zinc-blende Si0.5Ge0.5 [F-43m, #216], Co(Si), an ordered alloy, charge -1, spin 1, about Cs symmetry, nucleus: Co with 4 Ge at 2.36 to 2.41 Å, part of the defect and with the most spin
functional: r2SCAN on HSE06 geometries
Voronoi spin population of the atom: 1.886 electrons

Si2N2O (disilicon dinitride oxide) [Cmc2_1, #36], Al(i), ground-state configuration along the migration path
functional: PBEsol
remark: not checked against measurements
defect relaxation volume in charge state +3 at EF = E_VBM: -28.4 Å3
relaxation volume of the defect with charge +3, electron chemical potential at the CBM: 2.7 Å3